H⁺ fragment ion production via e⁻ + TiH2Cl → TiHCl + H⁺ + 2e⁻ in the gas phase / ωB97M-V//ωB97X-D3(BJ) (remark: not checked against measurements) / thermochemical threshold at 0 K 15.95 eV
gas-phase ion-pair formation e⁻ + SnMe3Et → SnMe3⁻ + C2H5⁺ + e⁻ / r2SCAN-D4//ωB97X-D3(BJ) (remark: not checked against measurements) / thermochemical threshold at 0 K 9.25 eV
gas-phase dissociative ionization e⁻ + Ir(acac)(chd) → Ir(chd) + acac⁺ (rearranged) + 2 e⁻, acac: acetylacetonato, chd: 1,3-cyclohexadiene / ωB97M-V//ωB97X-D3(BJ) (remark: not checked against measurements) / thermochemical threshold at 0 K 13.51 eV
EI fragmentation Hf(NH2)4 + e⁻ → [NH2]⁺ + Hf(NH2)3 + 2e⁻ (gas phase) / ωB97M-V//ωB97X-D3(BJ) (remark: not checked against measurements) / thermochemical threshold at 0 K 15.73 eV
the gas-phase dissociative ionization e⁻ + SiH(OH)3 → Si(OH)3⁺ + H + 2 e⁻ / B2GP-PLYP-D3(BJ)//ωB97X-D3(BJ) (remark: not checked against measurements) / thermochemical threshold at 0 K 10.72 eV
the gas-phase dissociative ionization e⁻ + NbF2Cl → NbFCl + F⁺ + 2 e⁻ / B2GP-PLYP-D3(BJ)//ωB97X-D3(BJ) (remark: not checked against measurements) / thermochemical threshold at 0 K 23.24 eV
the gas-phase ion-pair formation e⁻ + SnF2(OH) → SnF(OH)⁺ + F⁻ + e⁻ / CCSD(T)//ωB97X-D3(BJ) (remark: not checked against measurements) / thermochemical threshold at 0 K 9.65 eV
the gas-phase dissociative electron attachment e⁻ + SiH2(SMe) → SiH2 + SMe⁻ / PBE0-D3(BJ)//ωB97X-D3(BJ) (remark: not checked against measurements) / thermochemical threshold at 0 K 1.22 eV
dissociative electron ionisation of isolated MnO2Cl to MnOCl⁺ + O + 2e⁻ (cation rearranged) / B2GP-PLYP-D3(BJ)//ωB97X-D3(BJ) (remark: not checked against measurements; a ground state's spin is unsure; spin-contaminated) / thermochemical threshold at 0 K 13.87 eV
the gas-phase ion-pair formation e⁻ + Ni(MeCp)(OH) → Ni(MeCp)⁺ + OH⁻ + e⁻ / r2SCAN-D4//ωB97X-D3(BJ) (remark: not checked against measurements; a ground state's spin is unsure) / thermochemical threshold at 0 K 9.17 eV
Cl atom elimination from Zn(GeH3)Cl upon gas-phase electron capture to leave the Zn(GeH3)⁻ anion / B2GP-PLYP-D3(BJ)//ωB97X-D3(BJ) (remark: not checked against measurements) / thermochemical threshold at 0 K 3.06 eV
gas-phase dissociative electron attachment e⁻ + GeCl2(OEt) → GeCl(OEt) + Cl⁻ / ωB97M-V//ωB97X-D3(BJ) (remark: not checked against measurements) / thermochemical threshold at 0 K -1.79 eV
gas-phase dissociative electron attachment e⁻ + Si2H5(NiPr2) → SiH3SiHN(CH(CH3)2)2 + H⁻, parent molecule: (diisopropylamino)disilane / ωB97M-V//ωB97X-D3(BJ) (remark: not checked against measurements) / thermochemical threshold at 0 K 2.88 eV
gas-phase dissociative electron attachment e⁻ + ZrCp(NMe2)2 → ZrCp(NMe2)⁻ + NMe2 / r2SCAN-D4//ωB97X-D3(BJ) (remark: not checked against measurements; a ground state's spin is unsure) / thermochemical threshold at 0 K 3.19 eV
the gas-phase dissociative electron attachment e⁻ + CHF2 → CF2 + H⁻ / B2GP-PLYP-D3(BJ)//ωB97X-D3(BJ) (remark: not checked against measurements) / thermochemical threshold at 0 K 2.27 eV
the gas-phase dissociative electron attachment e⁻ + ZnCpCl → ZnCl⁻ + Cp / ωB97M-V//ωB97X-D3(BJ) (remark: not checked against measurements) / thermochemical threshold at 0 K 0.77 eV